Within PBEsol on r2SCAN+rVV10 geometries, a free-standing (101) film of 8 cation layers cut from polar orthorhombic (Pca21) ZrO2 (polar axis c, at +1.5% biaxial strain, bare) (remark: not checked against measurements) is found to have an E_rel of the parent bulk at equal strain (ref. unstrained bulk m-phase, P21/c) of 73.5 meV per cation.
Within PBEsol on r2SCAN+rVV10 geometries, a polar o-phase (Pca21) Hf0.5Zr0.5O2 (010) film with 6 layers of metal ions and vacuum on both sides (polar axis c, Hf and Zr in alternate planes, at +1.5% biaxial strain, bare) (remark: not checked against measurements) is found to have an E_rel of the parent bulk at equal strain (ref. unstrained bulk m-phase, P21/c) of 76.2 meV per cation.
a polar o-phase (Pca21) HfO2 (001) film with 6 layers of metal ions and vacuum on both sides (polar axis c, at +3% biaxial strain, bare, faces named by its polarization as cut) was studied in r2SCAN+rVV10 (remark: not checked against measurements), where its E_rel of the parent bulk at equal strain (ref. unstrained bulk m-phase, P21/c) equals 130.3 meV per cation.